Calculated properties

| Formula | Case | Functional | Remark | Result |
|---|---|---|---|---|
| GaN (wurtzite), Ca content 8.33% and Ti content 8.33% of cation sites | (0001) film at -2% biaxial strain, one quasi-random Ga40Ca4Ti4N48 cell, lowest unconstrained path found for polarization reversal in 48 formula units | HSE06 on r2SCAN+rVV10 geometries | not checked against measurements | polarisation switching barrier 94.9 meV per formula unit |
| wurtzite Zn0.67Mg0.33O doped with Ge (4.17% of cation sites), charge-compensated by cation vacancies (4.17% of cation sites) | stress-free, one quasi-random Zn28Mg16Ge2O48 cell, uniform polarization reversal through the layered hexagonal structure | r2SCAN+rVV10 | not checked against measurements | polarisation switching barrier 23.5 meV per formula unit; energy difference between the reversed and initial states at fixed dopant positions -2.5 meV per formula unit; ½ΔP on switching, c-axis component 79.1 μC cm⁻² |